Computed values

We ran ωB97X-D3(BJ) on gaseous IrCp(NCMe)⁻ (doublet, anion of: (acetonitrile)(cyclopentadienyl)iridium) and found that its Hirshfeld charge on the Ir atom is -0.02 e, its Hirshfeld charge on the cyclopentadienyl ligand is -0.48 e, its Hirshfeld spin population on the Ir atom is 0.70, its Hirshfeld spin population on the cyclopentadienyl ligand is 0.18 and its Hirshfeld spin population on the acetonitrile ligand is 0.12.